Task: estimate the r²SCAN result for thorium nickel phosphide (ThNiP$_{2}$) (P4/nmm) (remark: the magnetic order is undecided).
Answer: net magnetic moment μ 0.00 μ_B/atom

Q: What does r²SCAN+U give for rubidium potassium iron fluoride (Rb$_{2}$KFeF$_{5}$) (P4/nmm)?
A: The enthalpy of formation is -2.84 eV per atom.